Ga2Al2PSb3 (Pm), +0.75% biaxial strain in the (001) plane by DFT (PBEsol) => cell volume per atom 26.9 Å³/atom
EuMn2Sb2 (P3m1), pressure: 6 GPa by r2SCAN meta-GGA => max. atomic spin moment ms 6.794 μ_B
Ga8P7Sb (Cm), +3% [010] uniaxial strain by PET-OMat-S (machine-learned potential) => cell volume per atom 22.3 Å³/atom
MoW3 (Fm-3m) by DFT (PBEsol) => a 6.292 angstrom, crystallographic density Dx 17.26 g/cm3, mean NN distance 2.725 angstrom, d_min(Mo–first shell) 2.725 angstrom, longest Mo bond length in the first coordination shell 2.725 angstrom
CaTiO3 (Pm-3m), on the lattice of SrTiO3 by PET-MAD-S 1.6 (machine-learned potential) => polycrystalline shear modulus in the Voigt-Reuss-Hill approximation 100.9 GPa, Hill Young's modulus EH 249.1 GPa, elastic stiffness constant C11 299.4 GPa, elastic stiffness constant C12 84.32 GPa, elastic stiffness constant C44 96.76 GPa, polycrystalline Poisson's ratio ν (Hill average) 0.234; vs experiment: unstrained CaTiO3 (perovskite, Pnma): shear modulus 104 GPa, Poisson's ratio 0.25
W3Ti2 (I4/mmm) by PET-OMAD-S (machine-learned potential) => enthalpy of formation 0.01 eV atom⁻¹
Cu4SnSiO8 (F-43m) by DFT (PBE) => enthalpy of formation -1.06 eV atom⁻¹
rubidium auride (Pm-3m) by PBEsol0 => calculated bandgap 1.08 eV
Ge3Cd3STe5 (Pmmm) by MACE-MPA-0 (machine-learned potential) (remark: without LO-TO splitting) => ω_max(Γ) 177 cm-1
sodium bismuth sulfide (R-3m), pressure: 4.5 GPa by PBE+D3 => elastic stiffness constant C33 78.64 GPa, elastic stiffness constant C44 43.36 GPa
Mg7ZnO8 (Cmmm) by DFT (PBEsol) => enthalpy of formation -2.65 eV atom⁻¹
tin monosulfide (F-43m) by HSE06 hybrid DFT => calculated minimum vertical band gap 1.103 eV; vs experiment: SnS (α, orthorhombic): smallest direct gap 1.3 eV
Ta3VO10 (Amm2), (001) in-plane biaxial strain of +0.8% by DFT (PBEsol) => calculated minimum vertical band gap 1.976 eV
TaMo2 (P-3m1) by DFT (PBE) => DOS near EF (about ±0.2 eV) 0.530 states/eV per atom, average electron speed at the Fermi level 7.003 10⁵ m/s
HfNiGe2Si2 (F222), pressure: 4.5 GPa by DFT (PBEsol) => DOS near EF (about ±0.2 eV) 0.553 states/eV per atom
FeSnN2 (P3m1) by WC (remark: doubtful: it includes the strain energy of another functional's geometry) => enthalpy of formation 0.28 eV atom⁻¹